{"formula": "isolated neutral Ge–Sr atom pair", "case": "lowest-lying state found, measured from the free-atom dissociation limit", "xc": "scalar-relativistic r2SCAN", "remark": "not checked against measurements", "interaction energy (2.2 Å apart) [eV]": 0.495, "interaction energy (2.4 Å apart) [eV]": -0.691, "interaction energy (2.6 Å apart) [eV]": -1.480}
{"formula": "an isolated pair of neutral Rh and Pd atoms", "case": "lowest electronic state found, relative to the separate atoms", "xc": "scalar-relativistic Hartree-Fock", "remark": "not checked against measurements", "interaction energy (0.8 Å apart) [eV]": 562.6, "interaction energy (0.9 Å apart) [eV]": 332.3, "interaction energy (1 Å apart) [eV]": 202.9, "interaction energy (1.1 Å apart) [eV]": 127.8, "interaction energy (1.2 Å apart) [eV]": 82.82, "interaction energy (1.3 Å apart) [eV]": 53.51}